Simulation summary

4H-SiC (#186), complex formed by N incorporated on the C sublattice and a missing C atom (NC–VC), hk configuration on the C sublattice, M = 0 μB (q = +3) and 1 μB (q = +2), metastable geometry in the +2 charge state by HISS (remark: the pair isn't bound at some charges; from an extrapolated curve; such barriers missed their lab check, and real ones can be far lower) → classical electron trapping barrier from configuration-coordinate potential energy curves, defect charge +3 before capture 1.31 eV
diamond cubic Si, complex formed by C at a substitutional site and Cr at an interstitial site ($\mathrm{C_{Si}}$–$\mathrm{Cr_{i}}$), spin-polarized, total moment 5 μB at charge state +1 and 4 μB at charge state 0, not the lowest-energy structure but a metastable one at charge state +1 by r2SCAN meta-GGA (remark: the pair isn't bound at some charges; the carrier changes its orbital on the way; from an extrapolated curve; such barriers missed their lab check, and real ones can be far lower) → classical electron trapping barrier from configuration-coordinate potential energy curves, defect charge +1 before capture 0.01 eV, Marcus activation energy for electron capture by the defect in charge state +1 0.01 eV, Marcus hole-capture barrier, q = 0 0.04 eV
monoclinic HfO2 (P21/c), Mg on Hf's site next to Ti on Hf's site, net spin 0 μB at charge 0 and 1 μB at charge -1, in a metastable form at charge 0 by HSE06 hybrid DFT (remark: may be a broken-symmetry spin state; one charge is never the lowest (negative U); the carrier changes its orbital on the way; the host also self-traps holes; from an extrapolated curve; such barriers missed their lab check, and real ones can be far lower) → classical h⁺ capture barrier (CCD curve crossing, q$_{initial}$ = -1) 0.06 eV, Marcus hole-capture barrier, q = -1 0.06 eV
β-Ga2O3 (C2/m), Rh on Ga's site, on the Ga site with 6 O neighbours at a mean 2.00 Å, net spin 2 μB at charge +2 and 1 μB at charge +1 by HSE06 hybrid DFT (remark: the host also self-traps holes; such barriers missed their lab check, and real ones can be far lower) → classical h⁺ capture barrier (CCD curve crossing, q$_{initial}$ = +1) 0.05 eV, Marcus hole-capture barrier, q = +1 0.05 eV